Calculated properties

Hg3Zn4Te7 (space group P1), B substituting for Zn (site 2 of 4), 1 in 8 / PET-MAD-S 1.6 (machine-learned potential) / substitution energy: 2.80 eV
HfNb3Mo2N6 (space group P3m1) / PBEsol / lattice constant a: 2.958 Å / lattice constant c: 16.43 Å
C5Hf3NSc2Y (space group P1, No. 1) / TM / density of states within about 0.4 eV of the Fermi level: 0.390 states/eV per atom
TiSi (space group Cmmm), (100) surface, 12.6 Å film / rVV10 / surface energy: 1.71 J/m2
ordered Hf0.25Ti0.75O2 (space group Cm, No. 8), neutral Ti vacancy (VTi) (site 1 of 3), 36-atom simulation cell / PBEsol / computed widest gap near the Fermi level: 1.494 eV / computed gap between filled and empty levels: 0.000 eV
MoNbW2(110) surface (space group Fm-3m, No. 225), 6.7-Å-thick slab / PBEsol / surface energy: 3.35 J/m2
In2Ta5Ti (space group I4/mmm, No. 139) / PET-OMAD-S (machine-learned potential) / formation energy: 0.04 eV/atom
AgCl3Co, neutral Cl vacancy (VCl) (site 1 of 3) in a sheet, 20-atom simulation cell / r²SCAN (remark: not the ground state) / net spin moment of the cell: 11 μB / largest spin moment on one atom: 2.552 μB
ordered PtS1.5Se0.5, Te replacing S (TeS) (site 1 of 3) in a sheet, doped with 8.33% tellurium / HSEsol / computed widest gap near the Fermi level: 2.247 eV / computed gap between filled and empty levels: 2.247 eV
Mo3S5Se3Sn (space group P3m1, No. 156), neutral S vacancy (VS) (site 4 of 5), 36-atom simulation cell / HSE12s (remark: doubtful: the cells may differ in a second way, such as a distortion that only some of them made, so their differences needn't come from the stated change) / computed widest gap near the Fermi level: 0.266 eV / computed gap between filled and empty levels: 0.266 eV
NpNi2Si2 (space group I4/mmm) / PBEsol / lattice constant a: 3.868 Å / lattice constant c: 9.618 Å; vs observed: a = 3.935, c = 9.466 Å (ThCr2Si2 type)
CdCu2GeS3Se (space group Cm, No. 8), Bi replacing Cd (BiCd), 1/4 substitution / HSE06 / computed widest gap near the Fermi level: 1.134 eV / computed gap between filled and empty levels: 0.000 eV
BiSe2 (space group C2/m, No. 12), 2D form, 2-layer-thick film / HSE06+D3 / electron affinity: 3.70 eV
Rh2O3(II)-type Fe2O3 (space group Pbcn, No. 60), Mn replacing Fe (MnFe), 1/16 substitution / r²SCAN / substitution energy: -1.00 eV
LuH2O2Cl (space group P21/m), (010) surface, 5.2 Å film / PBEsol / ionization energy: 7.14 eV
Ag7Cu (space group P4/mmm, No. 123) / PET-OMAD-S (machine-learned potential) / lowest optical phonon at the zone centre (negative if imaginary): 48.19 cm⁻¹
CrN5Nb2Ta2(110) surface (space group I4mm, No. 107), 4.3-Å-thick slab / PBEsol (remark: not the ground state) / surface energy: 1.27 J/m2
Mo5W7(100) surface (space group C2/m, No. 12), 6.7-Å-thick slab / EAM (force field) / surface energy: 2.34 J/m2
NiTi2W(110) surface (space group P4/mmm, No. 123), 10.9-Å-thick slab / r²SCAN / surface energy: 2.45 J/m2
NaPSe3 (space group P-1, No. 2), neutral Se vacancy (VSe) (site 2 of 3), 30-atom cell, chemical potentials of the pure elements / r²SCAN (remark: doubtful: it includes the strain energy of another functional's geometry) / formation energy: 0.66 eV
Au2CoNi3Pd (space group Imm2, No. 44) / PBEsol / lattice constant a: 2.699 Å / lattice constant b: 3.462 Å / lattice constant c: 19.48 Å / density: 13.42 g/cm³ / mean distance to the nearest neighbour: 2.499 Å / mean distance from Pd to its 12 nearest neighbours: 2.727 Å
Ag3Au2Y3 (space group P-62m, No. 189) / r²SCAN / lattice constant a: 7.469 Å / lattice constant c: 3.749 Å / density: 9.025 g/cm³ / mean distance to the nearest neighbour: 2.940 Å / shortest distance between two atoms: 2.912 Å
Ag3BrI2(100) surface (space group Imm2, No. 44), 11.3-Å-thick slab / PBEsol / electron affinity: 4.30 eV
ordered LaAs0.8Sb0.2 (space group Immm, No. 71), Ge replacing As (GeAs) (site 1 of 2), 1/12 substitution / HSE06 (remark: doubtful: it includes the strain energy of another functional's geometry) / substitution energy: 2.53 eV
Sc2Ni2In, (100) film, about 7 Å thick (on the ordered crystal's own axes), with Fe for the outermost Ni / vdW-DF2 / work function: 3.09 eV
Ag3Al2La (space group P6/mmm, No. 191), Zn replacing Al (ZnAl), 1/12 substitution / PBEsol / density of states within about 0.4 eV of the Fermi level: 0.573 states/eV per atom
Pd3W (space group I4/mmm, No. 139) / HSE06 / density of states within about 0.4 eV of the Fermi level: 0.477 states/eV per atom
NiSi3Sr(100) surface (space group I4mm, No. 107), 12.4-Å-thick slab / r²SCAN / work function: 3.69 eV
AlGeTe3 (space group Cmc21) / LDA / density of states within about 0.2 eV of the Fermi level: 0.484 states/eV per atom
S3V2(10-11) surface (space group R-3c, No. 167), 9.3-Å-thick slab / PBEsol / work function: 5.26 eV
Al2AuZr (space group P4/mmm, No. 123), neutral Au vacancy (VAu), 32-atom cell, chemical potentials of the pure elements / PBEsol / formation energy: 2.58 eV
AsCuGeS (space group R3m, No. 160) / r²SCAN-L / density of states within about 0.2 eV of the Fermi level: 0.061 states/eV per atom